{"formula": "zirconium titanium silicide (ZrTiSi4)", "sg": "Amm2, orthorhombic", "case": "(001)-plane biaxial strain: -1.2%", "xc": "SevenNet-0 (machine-learned potential)", "volume [Å³ per atom]": 15.6}
{"formula": "Zn3S2Se", "sg": "Cc", "xc": "LDA", "volume [Å³ per atom]": 19.6}
{"formula": "ScIn2GaO6", "sg": "R3", "xc": "r2SCAN", "hole effective mass (harmonic mean over directions) [mₑ]": 2.071}
{"formula": "hafnium titanium vanadium oxide (Hf2TiVO8)", "sg": "P2/m, monoclinic", "xc": "PBE", "largest local spin magnetic moment μ_spin [μ_B]": 0.999}